Computed values

- amorphous InGaZnO4 of low density (5.53 g/cm³), O atom (neighbours In at 2.03 Å (which has 5 O), In at 2.09 Å (6 O), In at 2.16 Å (4 O); 3.35 Å from the defect) at an O vacancy (charge 0; the missing O was bonded to 3 In and 1 Ga; nearest metals In at 1.7 Å, Ga at 1.8 Å, In at 2.4 Å, In at 2.6 Å and Zn at 3.3 Å), 1 eV broadening, energy scale calibrated to ZnO's measured peak: LAK with a full core hole on r2SCAN geometries (remark: such values missed their lab check; a learned potential made the glass) onset of the O K-edge absorption (where the cross-section reaches 0.25 Mb) 531.22 eV, centroid of the O K-edge absorption (over 528 to 548 eV) 538.36 eV, peak energy of the O K-edge absorption (1st of 3 peaks) 532.9 eV, peak energy of the O K-edge absorption (2nd of 3 peaks) 540.3 eV, peak energy of the O K-edge absorption (3rd of 3 peaks) 542.1 eV